- hydroxylated monoclinic ZrO2 (-111) surface with a bridging OH density of 4.5 nm⁻², reaction MoCl5 → MoCl4* + Cl* at a full inhibitor layer of aniline (bound by aniline + OH* → C6H6N* + H2O; 2.3 per nm²), in-plane cell area 1.33 nm²: rev-vdW-DF2//r²SCAN+rVV10 (remark: not checked against measurements; an unconfirmed saddle; other bonds change too) transition-state energy relative to the separated reactants -1.49 eV, activation barrier from the adsorbed state 0.01 eV, ΔE_TS, inhibited minus uninhibited surface, each at its best site 0.98 eV
- an O vacancy in amorphous In-Ga-Zn oxide (In:Ga:Zn = 10:1:1): r2SCAN (remark: a learned potential made the glass; not checked against measurements) σ over sites of the lowest single-hop barrier for vacancy migration, charge +2 0.25 eV
- zinc-blende CdS, substitutional P on the S site: DD-RSH-CAM (remark: a charge may not be stable; this method missed its lab check on levels) E_ZPL (electron capture, initial charge 0) 1.46 eV, lattice reorganization energy λ (e⁻ capture, initial q = 0) 0.50 eV, average phonon energy for electron capture in charge state 0 24 meV, lower limit on the Huang–Rhys factor for electron capture by a center of charge 0 20.6, classical electron capture barrier for charge state 0 0.46 eV, luminescence peak if a centre of charge 0 captures an electron radiatively 0.96 eV
- wurtzite AlN in P6_3mc, No. 186, migration of the Ta interstitial, path: the lowest for long-range travel within one plane, charge +2: PBEsol (remark: the supercell may bias an open shell's anisotropy; not checked against measurements) lowest principal value of the migration dipole tensor, P_saddle − ⟨P_ground⟩ with the ground state averaged over its orientations (positive when it dilates the lattice) -7.3 eV, intermediate principal component of the activation elastic dipole, saddle point minus orientation-averaged ground state (positive if it expands the crystal) -0.9 eV, maximum eigenvalue of the elastic dipole difference P_saddle − ⟨P_gs⟩, with ⟨ ⟩ the average over orientations (positive = expansive) 7.0 eV